Computed values

DFT-LDA run on NbMo₃ (Cmmm) finished: density of states N(E) averaged over approximately E_F ± 0.2 eV = 0.517 states/eV per atom, Fermi velocity averaged over the Fermi surface = 7.085 10⁵ m/s
r²SCAN run on Ga₄NP₂As (Amm2), at p = 8 GPa finished: density of states N(E) averaged over approximately E_F ± 0.2 eV = 0.063 states/eV per atom
WC run on trigonal platinum dibismuthide (P31m), (0001) in-plane biaxial strain of -1% finished: density of states N(E) averaged over approximately E_F ± 0.2 eV = 0.375 states/eV per atom
PW91 run on Sn₄SiGe₃ (Cm), (001) in-plane biaxial strain of +1.5% finished: density of states N(E) averaged over approximately E_F ± 0.2 eV = 0.119 states/eV per atom, E_strain = 3.650 meV per atom, mean biaxial stress (tension positive) = 1.281 GPa
GGA-PBE run on fcc copper finished: density of states N(E) averaged over approximately E_F ± 0.2 eV = 0.300 states/eV per atom, Fermi velocity averaged over the Fermi surface = 10.88 10⁵ m/s
r²SCAN run on PdIr (R-3m), +1.2% biaxial strain in the (0001) plane (remark: doubtful: the average over energy may be far from the value at the Fermi level itself, and can even change the other way) finished: density of states N(E) averaged over approximately E_F ± 0.2 eV = 1.176 states/eV per atom
GGA-PBEsol run on TaZrN₂ (P6̄m2) finished: density of states N(E) averaged over approximately E_F ± 0.2 eV = 0.472 states/eV per atom, Fermi velocity averaged over the Fermi surface = 3.464 10⁵ m/s
GGA-PBEsol run on LiPd₂FeO₄ (C2/m), (010) in-plane biaxial strain of +2% finished: density of states N(E) averaged over approximately E_F ± 0.2 eV = 0.418 states/eV per atom, DOS spin polarization near E_F = -17.99 %, maximum local spin moment = 1.910 μ_B, E_strain = 9.421 meV per atom, mean biaxial stress (tension positive) = 7.319 GPa
DFT-LDA run on SrPbRu2O6 (P4/mmm) (remark: doubtful) finished: density of states N(E) averaged over approximately E_F ± 0.2 eV = 0.883 states/eV per atom
GGA-PBE run on DyPtBi (F4̄3m), (001) in-plane biaxial strain of -1.5% (remark: doubtful: the cells may be in different spin or electronic states, so their differences needn't come from the stated change) finished: density of states N(E) averaged over approximately E_F ± 0.2 eV = 2.087 states/eV per atom, Fermi velocity averaged over the Fermi surface = 0.770 10⁵ m/s, DOS spin polarization near E_F = -88.88 %, maximum local spin moment = 4.646 μ_B, E_strain = -29.23 meV per atom
GGA-PBE run on InGaPSb (R3m) finished: density of states N(E) averaged over approximately E_F ± 0.2 eV = 0.153 states/eV per atom, Fermi velocity averaged over the Fermi surface = 3.627 10⁵ m/s
RPBE run on PtPd₅Ge₂Si (Pm), +2% uniaxial strain parallel to [100] finished: density of states N(E) averaged over approximately E_F ± 0.2 eV = 0.222 states/eV per atom